{"compound": "WCo3PtPd3", "space_group": "P-4m2", "system": "on the lattice of WCo3PtNi3", "method": "PBEsol", "density of states within about 0.2 eV of the Fermi level [states/eV per atom]": 0.807, "spin polarisation near the Fermi level [%]": -29.28, "largest spin moment on one atom [μB]": 0.868}
{"compound": "C", "system": "two-dimensional structure, both in-plane lattice constants changed by +1.2%", "method": "PBEsol", "lowest optical phonon at the zone centre (negative if imaginary) [cm⁻¹]": 876.1}
{"compound": "ZrSSe", "space_group": "R3m, No. 160", "method": "PBE", "remark": "doubtful: it includes the strain energy of another functional's geometry", "energy of formation [eV/atom]": -1.34}
{"compound": "indium gallium aluminum antimonide (InGaAlSb3)", "space_group": "Imm2, No. 44", "system": "(100) in-plane biaxial strain of -1%", "method": "PBE", "volume [Å³/atom]": 31.7}
{"compound": "monoclinic Ag2CO3", "system": "(100) in-plane biaxial strain of +3%", "method": "PBEsol", "remark": "without LO-TO splitting", "top optical phonon [cm-1]": 1482}
{"compound": "FeCo5Pd2 intermetallic", "space_group": "P3m1, No. 156", "method": "EAM (force field)", "remark": "without LO-TO splitting", "top optical phonon [cm-1]": 310}
{"compound": "NiAu7 intermetallic", "space_group": "Fm-3m, No. 225", "method": "PBE", "density [g/cm³]": 17.40, "mean distance to the nearest neighbour [Å]": 2.894, "lattice constant a [Å]": 8.187, "mean distance from the Ni site to its 12 nearest neighbours [Å]": 2.894}
{"compound": "copper cadmium tin oxide (Cu2CdSnO4)", "space_group": "P-3m1, No. 164", "method": "PBEsol", "volume [Å³/atom]": 14.5}
{"compound": "CuBiSeO", "space_group": "P4/nmm, No. 129", "system": "(110) in-plane biaxial strain of -2%", "method": "PET-OMat-S (machine-learned potential)", "remark": "without LO-TO splitting", "top optical phonon [cm-1]": 439}
{"compound": "Pt3Zn3Ge2", "space_group": "Pm", "system": "-0.8% biaxial strain in the (001) plane", "method": "PBEsol", "density of states within about 0.2 eV of the Fermi level [states/eV per atom]": 0.317, "energy relative to the unstrained cell [meV/atom]": 0.592, "mean in-plane stress, positive in tension [GPa]": -0.778}
{"compound": "zirconium molybdenum nitride (ZrMo3N4)", "space_group": "P-3m1, No. 164", "system": "applied [1-100]–[0001] shear of +2.25%", "method": "PBEsol", "density of states within about 0.2 eV of the Fermi level [states/eV per atom]": 0.381, "energy relative to the unstrained cell [meV/atom]": 4.385, "shear stress [GPa]": 6.027}
{"compound": "NbAlN", "space_group": "P4/nmm", "method": "PET-MAD-S 1.6 (machine-learned potential)", "energy of formation [eV/atom]": -0.70}